Computed values

Within r²SCAN + T-matrix, the Bi_Si defect in diamond cubic Si in Fd-3m (charge state +1) (remark: not checked against measurements) is found to have a phonon frequency at the scattering resonance of 2.0 THz.
Within r²SCAN + T-matrix, the Cd_Si defect in 3C-SiC in F-43m (q = +1, spin state 2S = 3) (remark: not checked against measurements; the defect's scattering is probably a little low; a weak resonance can come from the cell's size; leaves out scattering by the defect's spin or reorientation) is found to have a phonon frequency at the scattering resonance of 3.8 THz.